Simulation summary

1. rhombohedral Al4 Cd1 S1 Sb4(11-20) surface (R3m): the study of adsorption in HSE06 (starting from r2SCAN+rVV10's structures) oxygen adsorption energy calculated with the HSE06 hybrid functional -0.02 eV, sulfur adsorption energy calculated with the HSE06 hybrid functional -0.33 eV, HSE06 adsorption energy difference ΔE_O* − ΔE_S* 0.31 eV
2. monoclinic barium pentatitanate (P21/c), Ga-for-Ti substitution (Ga(Ti)): r2SCAN, against HSE06's band edges donor transition level below the conduction band minimum 3.07 eV, distance of the deepest charge transition level from the closer band edge 1.22 eV, ionisation energy EA of the gallium acceptor measured from the valence-band edge 1.22 eV
3. monoclinic rubidium metaphosphate (P21/c): HSE06 calculated minimum direct energy gap 7.14 eV, calculated band gap including spin-orbit coupling 7.14 eV
4. hexagonal Rh3 Y1(10-10) surface (P63/mmc): r2SCAN+rVV10 electron work function 3.76 eV
5. orthorhombic Hf1 N2 Zn1 (Pna21): r2SCAN magnetic moment per atom 0.00 μ_B/atom
6. trigonal Nb1 Ni15 Si24(10-10) surface (P3m1), no spin: r2SCAN surface energy per unit area 1.42 J m-2
7. CuSnPTe (R3m), (11-26) surface: r2SCAN+rVV10 surface energy per unit area 0.61 J m-2
8. monoclinic praseodymium titanate: HSE06 (remark: 4f moments left out) magnetic moment per atom 0.00 μ_B/atom